We ran DD-r²SCAN on a vacancy of O next to a vacancy of O in HfO2 (Pca21) (in its lowest form at each charge) (remark: the pair may not be bound; a doubtful electronic state; its two charges lie on unlike sites or axes; not checked against measurements) and found that its (+4/+2) charge transition level above the VBM is 4.09 eV, its ∂(ε(+4/+2) − E_VBM)/∂P is -2 meV/GPa and its pressure coefficient of the (+4/+2) transition level relative to the conduction band, as depth below the CBM is 13 meV/GPa. We ran r²SCAN+rVV10 with HSE06 band edges + a hydrogenic model with r²SCAN's band mass on an interstitial lithium atom (Li_i) in zinc blende indium phosphide (F-43m) (remark: a lower state may be missing) and found that its (+1/0) charge transition level above the VBM is 1.41 eV and its (+1/0) charge transition level below the CBM is 0.01 eV. We ran DD-r²SCAN on a copper atom occupying a gallium lattice site (Cu_Ga) in alpha-gallium nitride (net spin 2 μB at charge 0 and 1 μB at charge -1) and found that its (0/-1) charge transition level above the VBM is 1.26 eV and its (0/-1) charge transition level below the CBM is 2.43 eV. We ran r²SCAN with HSE06 band edges on As on O's site in MgO (Fm-3m) (remark: an unsure finite-size correction; the host's gap may be too narrow; this method missed its lab check) and found that its (+5/+4) charge transition level above the VBM is 0.75 eV, its (+5/+4) charge transition level below the CBM is 5.79 eV, its (+4/+3) charge transition level above the VBM is 1.04 eV and its (+4/+3) charge transition level below the CBM is 5.50 eV. When H adsorbed on free-standing monolayer 1T-HfSe2 is calculated with dielectric-dependent range-separated hybrid r²SCAN (remark: the same atoms are lower as another defect; such values missed their lab check), the (+1/-1) charge transition level above the VBM is 1.38 eV, the (+1/-1) charge transition level below the CBM is 0.67 eV and the ε(+1/-1) vs. vacuum is -5.11 eV. When a single-atom H adsorbate on free-standing penta-PdS2 monolayer is calculated with r²SCAN+rVV10 with spin–orbit coupling (remark: such values missed their lab check), the (+1/0) charge transition level above the VBM is 0.35 eV, the (+1/0) charge transition level below the CBM is 1.07 eV, the ε(+1/0) vs. vacuum is -5.40 eV, the (0/-1) charge transition level above the VBM is 1.00 eV, the (0/-1) charge transition level below the CBM is 0.42 eV and the ε(0/-1) vs. vacuum is -4.75 eV. When Mo on S's site in free-standing monolayer MoS2 (2H) under 2% biaxial compression is calculated with DFT-HSE06 (remark: such values missed their lab check), the (+1/0) charge transition level above the VBM is 0.63 eV, the (+1/0) charge transition level below the CBM is 1.87 eV, the ε(+1/0) vs. vacuum is -5.65 eV, the (0/-1) charge transition level above the VBM is 1.69 eV, the (0/-1) charge transition level below the CBM is 0.81 eV and the ε(0/-1) vs. vacuum is -4.59 eV. We ran DFT-HSE06 on a selenium atom occupying an oxygen lattice site (Se_O) in wurtzite zinc oxide (P63mc) (remark: the host's gap may be too narrow) and found that its (+2/0) charge transition level above the VBM is 0.32 eV and its (+2/0) charge transition level below the CBM is 2.23 eV. When Cu on Pt's site in free-standing monolayer 1T-PtSe2 is calculated with r²SCAN+rVV10 (remark: such values missed their lab check), the (+1/0) charge transition level above the VBM is -0.09 eV, the (+1/0) charge transition level below the CBM is 1.66 eV, the ε(+1/0) vs. vacuum is -6.04 eV, the (0/-1) charge transition level above the VBM is 0.94 eV, the (0/-1) charge transition level below the CBM is 0.63 eV and the ε(0/-1) vs. vacuum is -5.01 eV. We ran r²SCAN with HSE06 band edges on a sulfur atom occupying an oxygen lattice site (S_O) in HZO (HfZrO4) (P-1) (an ordered alloy, on the 2i site with 1 Hf + 2 Zr + 1 O neighbours at a mean 2.20 Å) (remark: the host's gap may be too narrow; the carriers probably lie mostly on the host's atoms) and found that its (+2/0) charge transition level above the VBM is 1.98 eV and its (+2/0) charge transition level below the CBM is 3.40 eV. When interstitial S inside the layer in free-standing monolayer WS2 (2H) under 4% biaxial tension is calculated with dielectric-dependent range-separated hybrid r²SCAN (remark: the same atoms are lower as another defect; an unsure charge correction; such values missed their lab check), the (0/-2) charge transition level above the VBM is 2.10 eV, the (0/-2) charge transition level below the CBM is -0.19 eV and the ε(0/-2) vs. vacuum is -4.07 eV. We ran r²SCAN+rVV10 with HSE06 band edges on an interstitial silicon atom (Si_i) in zinc blende aluminum antimonide (remark: a lower state may be missing; spin-orbit coupling matters here, and is left out; a charge may not be stable) and found that its (0/-2) charge transition level above the VBM is 1.49 eV and its (0/-2) charge transition level below the CBM is 0.26 eV. We ran DD-r²SCAN on Rh on Si's site in diamond cubic Si (Fd-3m) (in its lowest form at each charge) (remark: the spin is unsure) and found that its (0/-1) charge transition level above the VBM is 0.91 eV, its ∂(ε(0/-1) − E_VBM)/∂P is -10 meV/GPa and its pressure coefficient of the (0/-1) transition level relative to the conduction band, as depth below the CBM is -7 meV/GPa. When Si (Fd-3m) is measured, the defect level below the conduction band is 0.31 eV (for Rh, acceptor, substitutional). When Sn on Mo's site in 2H-MoSe2 (P63/mmc) is calculated with DD-RSH-CAM, the (0/-1) charge transition level above the VBM is 0.50 eV, the (0/-1) charge transition level below the CBM is 0.88 eV, the (-1/-2) charge transition level above the VBM is 0.97 eV and the (-1/-2) charge transition level below the CBM is 0.42 eV. We ran DD-RSH-CAM on a tantalum atom occupying a zinc lattice site (Ta_Zn) in sphalerite zinc selenide (remark: spin-orbit coupling matters here, and is left out; less sure for a partly filled d or f shell) and found that its (+3/+2) charge transition level above the VBM is 0.58 eV, its (+3/+2) charge transition level below the CBM is 2.50 eV, its (+2/+1) charge transition level above the VBM is 1.08 eV, its (+2/+1) charge transition level below the CBM is 2.00 eV, its (+1/0) charge transition level above the VBM is 2.76 eV and its (+1/0) charge transition level below the CBM is 0.32 eV. When a phosphorus atom occupying a nitrogen lattice site (P_N) in β-silicon nitride (on the N site with 3 Si neighbours at a mean 1.74 Å, net spin 1 μB at charge -1 and 0 μB at charge -2, in a metastable form at charge -1) is calculated with DD-r²SCAN (remark: one charge is never the lowest (negative U)), the (-1/-2) charge transition level above the VBM is 4.40 eV and the (-1/-2) charge transition level below the CBM is 2.55 eV. When an interstitial gold atom (Au_i) in alpha-quartz silica (net spin 0 μB at charge +1 and 1 μB at charge 0) is calculated with HISS (remark: one charge is never the lowest (negative U); this method missed its lab check), the (+1/0) charge transition level above the VBM is 6.05 eV and the (+1/0) charge transition level below the CBM is 2.92 eV. We ran DD-RSH-CAM on an interstitial ruthenium atom (Ru_i) in GeAsSe (Pnna) (remark: a lower state may be missing; less sure for a partly filled d or f shell; this method missed its lab check) and found that its (+2/+1) charge transition level above the VBM is 0.72 eV, its (+2/+1) charge transition level below the CBM is 1.77 eV, its (+1/0) charge transition level above the VBM is 0.99 eV, its (+1/0) charge transition level below the CBM is 1.49 eV, its (0/-1) charge transition level above the VBM is 1.76 eV and its (0/-1) charge transition level below the CBM is 0.72 eV. When a chromium atom occupying a germanium lattice site (Cr_Ge) in α-germanium telluride (R3m) is calculated with DD-RSH-CAM (remark: spin-orbit coupling matters here, and is left out; less sure for a partly filled d or f shell; a charge may not be stable; this method missed its lab check), the (0/-1) charge transition level above the VBM is 0.52 eV and the (0/-1) charge transition level below the CBM is 0.02 eV. We ran DFT-HSE06 on a cadmium atom occupying an aluminum lattice site (Cd_Al) in α-aluminum oxide (R-3c) (net spin 2 μB at charge +1 and 1 μB at charge 0) and found that its (+1/0) charge transition level above the VBM is 0.95 eV and its (+1/0) charge transition level below the CBM is 7.16 eV. When an arsenic atom occupying a beryllium lattice site (As_Be) in wurtzite beryllium oxide is calculated with G₀W₀@r²SCAN + r²SCAN relaxation energies (remark: an unsure finite-size correction; the host's gap may be too narrow; not converged with the cell's size; not checked against measurements), the (-1/-3) charge transition level above the VBM is 8.16 eV and the (-3/-5) charge transition level above the VBM is 9.82 eV. We ran DFT-HSE06 on an interstitial hydrogen atom (H_i) in zinc blende gallium arsenide (F-43m) (remark: spin-orbit coupling matters here, and is left out) and found that its (+1/-1) charge transition level above the VBM is 0.91 eV and its (+1/-1) charge transition level below the CBM is 0.45 eV. We ran DD-r²SCAN on an interstitial fluorine atom (F_i) in IGZO (InGaZnO4) (P2/m) (with its cations ordered, in its lowest form at each charge) (remark: not checked against measurements) and found that its (0/-1) charge transition level above the VBM is 1.47 eV, its ∂(ε(0/-1) − E_VBM)/∂P is -24 meV/GPa and its pressure coefficient of the (0/-1) transition level relative to the conduction band, as depth below the CBM is 47 meV/GPa. When a phosphorus atom occupying a silicon lattice site (P_Si) in hafnon (hafnium silicate) (net spin 1 μB at charge 0 and 0 μB at charge -1) is calculated with DFT-r2SCAN (remark: one charge is never the lowest (negative U); it has rearranged away from the named sites; this method missed its lab check), the (0/-1) charge transition level above the VBM is 4.03 eV and the (0/-1) charge transition level below the CBM is 1.97 eV.